scalar-relativistic r²SCAN gives the rhodium–lutetium neutral-atom pair in isolation (spin-polarized (unrestricted), lowest state found) an expectation value of S² (0.35 Å apart) of 0.00, an expectation value of S² (0.4 Å apart) of 2.01, an expectation value of S² (0.45 Å apart) of 2.01, an expectation value of S² (0.5 Å apart) of 2.01, an expectation value of S² (0.6 Å apart) of 2.00 and an expectation value of S² (0.7 Å apart) of 2.00. scalar-relativistic r²SCAN gives the oxygen–magnesium neutral-atom pair in isolation (spin-polarized (unrestricted), lowest state found) an expectation value of S² (0.07 Å apart) of 2.00, an expectation value of S² (0.1 Å apart) of 2.00, an expectation value of S² (0.125 Å apart) of 0.42, an expectation value of S² (0.15 Å apart) of 0.00, an expectation value of S² (0.2 Å apart) of 0.00 and an expectation value of S² (0.25 Å apart) of 0.00. scalar-relativistic r²SCAN predicts that the aluminum–iron neutral-atom pair in isolation (spin-polarized (unrestricted), lowest state found) has an expectation value of S² (0.45 Å apart) of 0.76, an expectation value of S² (0.5 Å apart) of 0.76, an expectation value of S² (0.6 Å apart) of 0.76, an expectation value of S² (0.7 Å apart) of 0.76, an expectation value of S² (0.8 Å apart) of 0.77 and an expectation value of S² (0.9 Å apart) of 0.76. scalar-relativistic r²SCAN gives the chlorine–krypton neutral-atom pair in isolation (spin-polarized (unrestricted), lowest state found) an expectation value of S² (1.1 Å apart) of 0.75, an expectation value of S² (1.2 Å apart) of 0.75, an expectation value of S² (1.3 Å apart) of 0.75, an expectation value of S² (1.4 Å apart) of 0.75, an expectation value of S² (1.5 Å apart) of 0.75 and an expectation value of S² (1.6 Å apart) of 0.75. scalar-relativistic r²SCAN gives the silicon–phosphorus neutral-atom pair in isolation (spin-polarized (unrestricted), lowest state found) an expectation value of S² (1.5 Å apart) of 0.76, an expectation value of S² (1.6 Å apart) of 0.76 and an expectation value of S² (1.8 Å apart) of 0.76. scalar-relativistic r²SCAN predicts that the lutetium–iridium neutral-atom pair in isolation (spin-polarized (unrestricted), lowest state found) has an expectation value of S² (0.45 Å apart) of 0.00, an expectation value of S² (0.5 Å apart) of 2.02, an expectation value of S² (0.6 Å apart) of 2.00, an expectation value of S² (0.7 Å apart) of 2.00, an expectation value of S² (0.8 Å apart) of 2.00 and an expectation value of S² (0.9 Å apart) of 0.16. scalar-relativistic r²SCAN gives the barium–tungsten neutral-atom pair in isolation (spin-polarized (unrestricted), lowest state found) an expectation value of S² (0.4 Å apart) of 0.00, an expectation value of S² (0.45 Å apart) of 0.00, an expectation value of S² (0.5 Å apart) of 0.00, an expectation value of S² (0.6 Å apart) of 0.00, an expectation value of S² (0.7 Å apart) of 3.01 and an expectation value of S² (0.8 Å apart) of 0.00. scalar-relativistic r²SCAN gives the niobium–silver neutral-atom pair in isolation (spin-polarized (unrestricted), lowest state found) an expectation value of S² (0.3 Å apart) of 0.00, an expectation value of S² (0.35 Å apart) of 6.01, an expectation value of S² (0.4 Å apart) of 0.00, an expectation value of S² (0.45 Å apart) of 2.23, an expectation value of S² (0.5 Å apart) of 12 and an expectation value of S² (0.6 Å apart) of 6.02.